Formula & Space group & Case & Functional & Result \\
\hline
KCl3 & R-3m & - & GGA-PBEsol & E$_{form}$ -1.05 eV atom⁻¹ \\
Al2Te3 & Cc & at 1 GPa & GGA-PBEsol & minimum optical phonon frequency ω$_{min}$ at the Γ point (imaginary modes negative) 40.97 1/cm; mean high-frequency relative permittivity 9.122; n$_{∞}$ (orientational average) 3.020 \\
trigonal SnSiC & P$\bar{3}$m1, No. 164 & - & GGA-PBEsol & minimum optical phonon frequency ω$_{min}$ at the Γ point (imaginary modes negative) 71.48 1/cm \\
hexagonal LiBa$_{2}$AgP$_{2}$ & P$\bar{6}$m2, No. 187 & - & r²SCAN & mean atomic volume 25.8 A^3/atom \\
hexagonal MgMoN$_{2}$ & P6$_{3}$/mmc, No. 194 & uniaxial [11$\bar{2}$0] strain of -0.8% & DD-r²SCANH & calculated band gap E$_{g}$ 1.31 eV \\
monoclinic PdPt & C2/m, No. 12 & - & HSE & calculated band gap E$_{g}$ 0.00 eV \\
KTaO3 & Pm-3m & +1.2% uniaxial strain along [001] & LAK & strain-induced change in total energy 2.025 meV/atom; longitudinal stress in uniaxial tension (+) or compression (−) 4.742 GPa \\
orthorhombic HfPdGeSi & Pmn2$_{1}$, No. 31 & - & r²SCAN & minimum optical phonon frequency ω$_{min}$ at the Γ point (imaginary modes negative) 73.17 1/cm \\